Simulation summary

AlI₃(ads) on NiAl(110) with Al/Ni termination; rev-vdW-DF2; minimum bond length from adsorbed-species aluminum to surface nickel: 2.30 Å; shortest adsorbate-surface Al-Al bond length: 3.16 Å; minimum bond length from adsorbed-species iodine to surface aluminum: 3.08 Å; minimum bond length from adsorbed-species iodine to surface nickel: 2.81 Å; longest Al–I bond in the adsorbed species: 2.69 Å